DFT results

Crystal  Space group  Case  observed  Theory  Ionization energy calculated with the slab's functional [eV]  Electron affinity calculated with the slab's functional [eV]
HfSnO4 (010) surface  Cmmm, No. 65  -  -  r²SCAN+rVV10  7.88  4.81
CdAl2O(BO3)2  R32  (01-12) surface  -  r²SCAN+rVV10  6.48  2.22
wurtzite GaP (10-10) surface  -  -  GaP (F-43m): ionisation energy 6 eV (approximate); GaP (zincblende, F-43m): electron affinity 3.8 eV (298 K)  r²SCAN+rVV10  5.39  3.66
TlAlO2  R32  (0001) surface  -  r²SCAN  5.20  2.23
ScGa3P4  I-42m  (110) surface, atoms: as cut  -  r²SCAN+rVV10  5.35  3.80